DFT results

DFT (PBEsol) run on ordered Hf0.25Zr0.75N (Pm-3m), O_N center (next to 6 Zr), 1/16 substitution finished: density of states within about 0.4 eV of the Fermi level = 0.307 states/eV per atom
HSE06@PBE run on AlN(10-10), 10.8 Å thick finished: electron affinity = 2.67 eV; vs experiment: AlN (wurtzite, P63mc): electron affinity = 1.9 eV (298 K)
DFT (PBEsol) run on δ-WN (P-6m2), Mo substituting for W, 1 in 18 finished: lattice constant a = 2.849 Å, lattice constant c = 2.872 Å, mean distance from the doped site to its 6 nearest neighbours = 2.212 Å, change in volume per atom = -0.068 %
PET-OMAD-S (machine-learned potential) run on ordered Mg0.5Zn0.5Se (P3m1) finished: volume = 24.2 Å³/atom
DFT (r2SCAN) run on Ta2WMoP4 (Amm2), neutral P vacancy (next to 1 Mo, 4 Ta and 1 W), 24-atom cell, from the pure elements finished: formation energy = 3.94 eV
HSE06@PBE run on Ca3SSe2(11-20) (P-6m2), 8.2 Å thick finished: electron affinity = 2.20 eV
DFT (PBE) run on ZrTi3N4 (C2/m), (010) surface, 4.6 Å film finished: work function = 3.12 eV
r²SCAN+rVV10 run on Mg4Se3Te (Cm), Sb substituting for Se (site 1 of 3), under -1.5% of biaxial strain in the (001) plane ({10-11} on the underlying hexagonal axes), 8.33% Sb finished: net spin moment of the cell = 1 μB, largest spin moment on one atom = 0.283 μB
hybrid DFT (HSE06) run on Mg3SbAs (C2/m) (remark: doubtful: it includes the strain energy of another functional's geometry) finished: energy of mixing from Mg3Sb2 and Mg3As2 in the P-3m1 structure = 18.25 meV/atom
DFT (PBE) run on Ir2Zn11 (I-43m), neutral Zn-on-Ir antisite, 26-atom cell (remark: doubtful) finished: density of states within about 0.4 eV of the Fermi level = 0.153 states/eV per atom
HSE06@PBE run on Ga2AlAs2Sb(100) (Imm2), 4.2 Å thick finished: calculated band gap = 1.66 eV
SevenNet-0 (machine-learned potential) run on MnCuInAl (P4mm) finished: bulk modulus = 87 GPa